Simulation summary

Pb2AlNbO6 (Fm-3m), (11-23) surface | r2SCAN | γ_surf 0.99 J/m²